DFT results

HSE06 run on vacancy on an inner site of N in free-standing monolayer WSi2N4 (remark: such sites, shapes and spins missed their lab check) finished: M_tot (spin only, q = +1) = 0.0 Bohr magnetons, M_tot (spin only, q = 0) = 1 Bohr magnetons, M_tot (spin only, q = -1) = 2 Bohr magnetons, M_tot (spin only, q = -2) = 1 Bohr magnetons
HSE06 run on an adatom of Pt on free-standing monolayer 2H-WSe2 (remark: such sites, shapes and spins missed their lab check) finished: M_tot (spin only, q = +1) = 1 Bohr magnetons, d_min(Pt–Se) in charge state +1 = 2.40 Å, Pt atom height h relative to the outer atomic plane of the sheet at charge +1 = 1.25 Å, net Bader charge of Pt in the +1 charge state = -0.07 e, M_tot (spin only, q = 0) = 0.0 Bohr magnetons, d_min(Pt–Se) in charge state 0 = 2.40 Å
HSE06 run on threefold-coordinated Si atom (Si_2O≡Si•) near the interface of Al-doped HfO2/SiO2 on Si(001), 0.6 Å into the Si from interface 1, the upper (001) face of Si against SiO2 (remark: one site in one model) finished: net spin polarization N↑ − N↓ in charge state 0 = 1 Bohr magnetons, d_min of the Si atom (bond to O, q = 0) = 1.645 Å, atomic charge of Si in the intrinsic atomic orbital basis, charge state 0 = 0.55 e, largest Hirshfeld-projected spin on any one atom, an Si atom, charge state 0 = 0.59 Bohr magnetons
HSE06 run on Al on Ga's site with added H near the interface of amorphous SiO2 on amorphous InGaZnO4 (model 2), 6.4 Å into the amorphous InGaZnO4 from interface 1 (remark: one site in one model) finished: net spin polarization N↑ − N↓ in charge state +1 = 0.00 Bohr magnetons